Computed values

r2SCAN predicts that Ti₄Cr₂C₃N₃ (P3m1, #156) has a DOS within ~0.4 eV of EF of 0.231 states/eV per atom, a spin polarisation in the vicinity of the Fermi level of -10.93 % and a highest spin moment of any atom of 2.457 μB.
PBEsol predicts that a neutral vacancy on the Sb sublattice (V(Sb)) (next to 1 Au, 1 Co and 2 Sb) in Co₃AuSb₁₂ (R3̄, #148) (32-atom simulation cell) has a DOS within ~0.4 eV of EF of 0.395 states/eV per atom.